Computed values

When Zr (α (hcp), P63/mmc) is measured, the mean surface energy is 1.9 J/m².
Task: estimate the DFT-PBE result for the (11-20) surface of alpha-Zr [P63/mmc] (8.1 Å film).
Answer: surface energy γ 1.65 J/m²